{"formula": "tetragonal MgTi2Ni3", "sg": "P4/mmm", "xc": "DFT-r2SCAN", "reflectance dip wavelength [nm]": 590, "dip reflectivity R_dip [%]": 41}
{"formula": "Nb3NiAl3Ge2", "sg": "P-62m", "xc": "DFT-r2SCAN", "reflectance dip wavelength [nm]": 610, "dip reflectivity R_dip [%]": 48}
{"formula": "hexagonal Mg3NiPd2Ga3", "sg": "P-62m", "xc": "DFT-r2SCAN", "reflectance dip wavelength [nm]": 420, "dip reflectivity R_dip [%]": 52}
{"formula": "tetragonal SrAlSi", "sg": "I41md", "xc": "DFT-r2SCAN", "reflectance dip wavelength [nm]": 490, "dip reflectivity R_dip [%]": 35}